| Formula | Space group | Method | Result |
|---|---|---|---|
| D8m V5Si3 | - | r²SCAN | root-mean-square Fermi velocity 1.92 10⁵ m/s; plasma frequency along a 1.89 eV; plasma frequency along b 1.89 eV; plasma frequency along c 2.19 eV |
| La6Ir2Pt | #162 | r²SCAN | volume 33.9 Å³ per atom |
| Ti4Pd15Au | #123 | r²SCAN | bulk modulus 189 GPa |
| Li2Al2CrSbO8 | #8 | r2SCAN+U | lowest optical vibration at Γ 129 cm⁻¹ |
| Y3Th | #194 | r²SCAN | formation energy 0.07 eV per atom |
| MnNiP | #62 | r²SCAN | mean ε2 of the transitions between bands from 800 to 2500 nm 26.7; mean absorption of a small sphere in water from 700 to 1350 nm 5.7 μm² per μm³; mean absorption of a small sphere in water from 400 to 700 nm 15.0 μm² per μm³ |
| Ti6C3O2 | #12 | r²SCAN | plasma energy in r2SCAN 2.95 eV; resistivity at 300 K of a square wire 8 nm wide in r2SCAN 45.8 μΩ cm; phonon-limited resistivity at 77 K by Ziman's formula in r2SCAN 1.52 μΩ cm; Drude lifetime of the electrons at 300 K in r2SCAN 19.4 fs; rise of the phonon-limited resistivity with temperature at 300 K in r2SCAN 0.475 % per K; ratio of the highest to the lowest resistivity by direction in r2SCAN 1.47 |
| N | #167 | r2SCAN+D4 | volume 21.8 Å³ per atom |